As measured, bulk HfO2 (monoclinic, P21/c) has a band gap of 5.7 eV.
Task: estimate the DFT (PBE) result for the monoclinic HfO2 (001) surface (film thickness 10.3 Å).
Answer: calculated band-gap energy 3.75 eV